Calculated properties

[ωB97X-D3(BJ)] HfI3 + GeH3I abstraction channel of the gas-phase HfI4 + GeH3 reaction: Hf Hirshfeld charge (first product) = 0.37 e, Ge–I internuclear separation for the new bond in the second-listed product = 2.49 Å, Mayer bond order (MBO) of the newly formed Ge–I bond in the second product = 1.04, charge on the germanium centre in the second product by Hirshfeld partitioning = 0.27 e